Calculations on gaseous SiHClI2 (name: chlorodiiodosilane) with B2GP-PLYP-D3(BJ)//ωB97X-D3(BJ) yield an ionisation energy (vertical) of 9.56 eV.
With ωB97M-V//ωB97X-D3(BJ), we obtain for gaseous InHI (name: hydridoiodoindium) (remark: not checked against measurements) an ionisation energy (vertical) of 7.94 eV, an ionization energy (adiabatic) of 7.04 eV and an adiabatic electron affinity (AEA) of 2.33 eV.
With r2SCAN-D4//ωB97X-D3(BJ), we obtain for gaseous Nb(O)Me (name: methyloxoniobium) (remark: not checked against measurements) an ionisation energy (vertical) of 7.43 eV, an ionization energy (adiabatic) of 7.37 eV and a vertical electron affinity EA_v of 0.81 eV.
With CCSD(T)//ωB97X-D3(BJ), we obtain for gaseous Zn(OAc) (name: (acetato)zinc) (remark: not checked against measurements) an ionisation energy (vertical) of 8.19 eV, an ionization energy (adiabatic) of 7.92 eV, a vertical electron affinity EA_v of 1.39 eV, an adiabatic electron affinity (rearranged anion) of 1.76 eV and a vertical electron detachment energy of the rearranged anion of 2.63 eV.
Calculations on gaseous ZrH2 (name: zirconium dihydride) with PBE0-D3(BJ)//ωB97X-D3(BJ) (remark: not checked against measurements) yield an ionisation energy (vertical) of 7.09 eV, an ionization energy (adiabatic) of 7.03 eV, a vertical electron affinity EA_v of 0.56 eV, an adiabatic electron affinity (AEA) of 0.61 eV and a VDE (anion) of 0.67 eV.
With ωB97M-V//ωB97X-D3(BJ), we obtain for gaseous GaMe(OtBu) (name: (tert-butoxo)(methyl)gallium) (remark: not checked against measurements) an ionisation energy (vertical) of 7.34 eV, an ionization energy (adiabatic) of 6.25 eV, a vertical electron affinity EA_v of 1.00 eV, an adiabatic electron affinity (AEA) of 1.46 eV and a VDE (anion) of 1.72 eV.
With ωB97M-V//ωB97X-D3(BJ), we obtain for gaseous MoH2F (name: fluorodihydridomolybdenum) (remark: not checked against measurements) an ionisation energy (vertical) of 9.09 eV, a first adiabatic ionization energy (cation relaxes to a rearranged structure) of 8.13 eV, a vertical electron affinity EA_v of 0.64 eV, an adiabatic electron affinity (AEA) of 1.41 eV and a VDE (anion) of 2.04 eV.
Calculations on gaseous S(NH2)2 (name: diamidosulfur) with B2GP-PLYP-D3(BJ)//ωB97X-D3(BJ) (remark: not checked against measurements) yield an ionisation energy (vertical) of 9.09 eV and an ionization energy (adiabatic) of 8.00 eV.
With CCSD(T)//ωB97X-D3(BJ), we obtain for gaseous AgCl(NH3) (name: amminechlorosilver) (remark: not checked against measurements) an ionisation energy (vertical) of 9.23 eV, an ionization energy (adiabatic) of 9.20 eV, a vertical electron affinity EA_v of 0.46 eV, an AEA (anion consists of loosely bound fragments) of 0.50 eV and a vertical detachment energy of the anion (weakly bound fragments) of 1.89 eV.
With B2GP-PLYP-D3(BJ)//ωB97X-D3(BJ), we obtain for gaseous PtCl(CO)2 (name: dicarbonylchloroplatinum) (remark: not checked against measurements) an ionisation energy (vertical) of 8.74 eV, an ionization energy (adiabatic) of 8.44 eV, a vertical electron affinity EA_v of 2.47 eV, an adiabatic electron affinity (AEA) of 3.29 eV and a VDE (anion) of 4.11 eV.
Calculations on gaseous Ru(allyl)(cod) (name: (allyl)(1,5-cyclooctadiene)ruthenium) with ωB97M-V//ωB97X-D3(BJ) (remark: not checked against measurements) yield an ionisation energy (vertical) of 6.77 eV, an ionization energy (adiabatic) of 6.20 eV, a vertical electron affinity EA_v of 0.83 eV, an adiabatic electron affinity (AEA) of 1.14 eV and a VDE (anion) of 1.81 eV.
With PBE0-D3(BJ)//ωB97X-D3(BJ), we obtain for gaseous MoEtCl (name: chloro(ethyl)molybdenum) (remark: not checked against measurements) an ionisation energy (vertical) of 7.86 eV, an ionization energy (adiabatic) of 7.64 eV, a vertical electron affinity EA_v of 0.47 eV, an adiabatic electron affinity (rearranged anion) of 1.05 eV and a vertical electron detachment energy of the rearranged anion of 2.40 eV.
Calculations on gaseous InH2(AsH3) (name: (arsine)dihydridoindium) with PBE0-D3(BJ)//ωB97X-D3(BJ) (remark: not checked against measurements) yield an ionisation energy (vertical) of 6.73 eV, an ionization energy (adiabatic) of 5.89 eV, a vertical electron affinity EA_v of 0.72 eV, an adiabatic electron affinity (AEA) of 1.28 eV and a VDE (anion) of 1.74 eV.
With r2SCAN-D4//ωB97X-D3(BJ), we obtain for gaseous MoFCl (name: chlorofluoromolybdenum) (remark: not checked against measurements; an electronic state is unsure) an ionisation energy (vertical) of 8.83 eV.
With B2GP-PLYP-D3(BJ)//ωB97X-D3(BJ), we obtain for gaseous SO2Cl2 (name: sulfuryl chloride) (remark: not checked against measurements) an ionisation energy (vertical) of 12.48 eV, an ionization energy (adiabatic) of 11.90 eV, a vertical electron affinity EA_v of 0.86 eV and a VDE (anion) of 4.31 eV.
With PBE0-D3(BJ)//ωB97X-D3(BJ), we obtain for gaseous NCl (name: nitrogen monochloride) (remark: not checked against measurements) an ionisation energy (vertical) of 11.26 eV, an ionization energy (adiabatic) of 11.00 eV and a vertical electron affinity EA_v of 0.42 eV.